Simulation summary

crystal & symmetry & system & method & density of states within about 0.4 eV of the Fermi level [states/eV per atom] \\
\hline
Si4Ge3C & P-43m & Al substituting for Si (Al_{Si}), 12.5% Al & DFT-LDA & 0.193 \\
Sn4Bi2Se7 (tin bismuth selenide) & C2/m & Sb substituting for Sn (Sb_{Sn}) (site 2 of 2), 12.5% Sb & AM05 & 0.175 \\